- ScGa3O6 (Cm): PW91 electron effective mass 0.29 mₑ
- YGa2N3 (P-3m1): r²SCAN electron effective mass 0.34 mₑ
- BaPbHf2S6 (P4/mmm): PBEsol electron effective mass 0.24 mₑ
- BaPbSn2O6 (Pm): PBE electron effective mass 0.21 mₑ
- Li2SbNbO6 (R-3), -1% [11-20] uniaxial strain: PBE (remark: doubtful) electron effective mass 0.70 mₑ
- Li8PbO6 (octalithium plumbate) (R-3), under an applied pressure of 2.5 GPa: vdW-DF-cx electron effective mass 0.69 mₑ
- ordered Sn0.5Si0.5O2 (Cc): PBE electron effective mass 0.71 mₑ
- Sr2TiSnO6 (I4/m): optB88-vdW electron effective mass 0.52 mₑ
- KAs4O6I (P6/mmm), under biaxial strain of +0.5% in the (0001) plane: PBEsol electron effective mass 0.37 mₑ
- WSSe, two-dimensional crystal, uniaxial strain of +2% parallel to the shortest primitive vector: GFN1-xTB (tight binding) electron effective mass 0.41 mₑ
- ordered In0.5Ga0.5Se (P-6m2), under biaxial strain of -0.8% in the (0001) plane: r²SCAN+D3(BJ) electron effective mass 0.13 mₑ
- ordered LiCl0.75Br0.25 (Cmmm): revPBE electron effective mass 0.45 mₑ
- ZnSiO3 (zinc metasilicate) (Ibam), under biaxial strain of +2% in the (100) plane: r²SCAN electron effective mass 0.46 mₑ
- PbLaScO4 (I4mm), +1.5% [001] uniaxial strain: PBEsol electron effective mass 0.45 mₑ
- AgLaI4 (Pmc21): LDA electron effective mass 0.90 mₑ
- KLaZr2O6 (Pmma), under biaxial strain of +1.5% in the (001) plane: TPSS electron effective mass 0.69 mₑ
- Sc2CrFeO6 (R3): RPBE (remark: doubtful) electron effective mass 3.73 mₑ
- Pb2ZrTiO6 (lead zirconate titanate 50/50) (Pmm2), (001) plane strained biaxially by -2.25%, remaining dimensions unchanged: PBEsol (remark: doubtful) electron effective mass 0.96 mₑ
- Li2PbTeO6 (R3): LDA electron effective mass 0.47 mₑ
- Ba2OTe (R-3m): r²SCAN electron effective mass 0.45 mₑ
- MgCdZnO3 (P3m1), +2% biaxial strain in the (11-20) plane, other dimensions held: LDA electron effective mass 0.19 mₑ
- ordered WS1.75Se0.25 (P3m1), shear strain of +1.8% between the [1-100] and [0001] directions: PBE+D3(BJ) (remark: doubtful) electron effective mass 0.54 mₑ
- ordered Ge2.5Si0.5N4 (R-3m), -1.2% [1-100] uniaxial strain: LDA electron effective mass 0.36 mₑ
- SiSn (F-43m), +1% uniaxial strain along [111]: PBE electron effective mass 0.02 mₑ